Computed values

r2SCAN gives the Li_{i} defect in orthorhombic hafnia [Pca21] a Bader charge on Li for defect charge state q = +1 of 0.86 e.
r2SCAN predicts that interstitial Li in hexagonal La2O3 [P-3m1] has a Bader charge on Li for defect charge state q = +1 of 0.89 e.